{"compound": "magnesium at a Σ5 coincidence-site-lattice symmetric tilt boundary in fcc Al, (310) plane and [001] tilt axis", "system": "taking the place of aluminum atoms, 0.99 solute atoms per square nanometre", "method": "r2SCAN meta-GGA", "shortest magnesium-aluminum distance [angstrom]": 2.94, "increase in normal expansion over the pure, solute-free grain boundary [angstrom]": 0.02}